We ran DFT (r2SCAN) on Ba4Sm4Zn3PtO15 in P63mc (remark: 4f levels left out) and found that its energy above the convex hull is 0.0 meV per atom, its calculated density is 7.46 g/cm³ and its formation energy with SOC is -2.728 eV atom⁻¹.
We ran DFT (r2SCAN) on Pr2Co6Al19 in C2/m and found that its shortest Co–Al bond length is 2.31 angstrom and its shortest Pr–Al bond length is 3.05 angstrom.